DFT results

- BiPTe2S4 (P1): TASK calculated smallest direct gap 1.732 eV
- RbKS5 (Cm): DFT-r2SCAN hole mass (harmonic mean over directions) 1.797 m_e, shear modulus (Hill average) 4.00 GPa, Young's modulus (Hill average) 10.35 GPa, Poisson's ratio (Hill average) 0.295, longitudinal speed of sound in a polycrystal 2.517 km/s
- MnFe2Co4Pt2 (P3m1), biaxially strained by -2% in the (0001) plane: MACE-MPA-0 (machine-learned potential) energy relative to the unstrained cell 11.66 meV/atom, mean in-plane stress, positive in tension -7.733 GPa
- Pt7Ag4 (C2/m): DFT-r2SCAN energy of formation -0.03 eV/atom
- BaRhIrSn2 (I-4m2): DFT-r2SCAN density of states within about 0.2 eV of the Fermi level 0.363 states/eV per atom
- Fe14CoNi (I4/mmm), biaxially strained by -1% in the (001) plane: DFT-r2SCAN density of states within about 0.4 eV of the Fermi level 0.504 states/eV per atom, spin polarisation near the Fermi level -35.72 %, largest spin moment on one atom 2.696 μB
- SrHfPb2O6 (F-43m), in the CaHfPb2O6 lattice: DD-RSH-CAM calculated band gap 5.19 eV
- MoCo3NiSi7 (Pmm2): optPBE-vdW energy of formation -0.29 eV/atom
- CdZrF6 (Cmme): DFT-r2SCAN (remark: doubtful: two programs disagree under PBEsol) calculated smallest direct gap 5.939 eV
- NaCd2InSe4 (I-42m): PET-OMAD-S+D3(BJ) (machine-learned potential) lowest optical phonon at the zone centre (negative if imaginary) 34.19 cm⁻¹
- Ru2NiSn (P4/mmm): DFT-HSE06 density of states within about 0.2 eV of the Fermi level 0.495 states/eV per atom, mean Fermi velocity 3.865 10⁵ m/s
- ZnRhTe (F-43m), +1.2% biaxial strain in the (110) plane: DFT-PBEsol calculated band gap 0.00 eV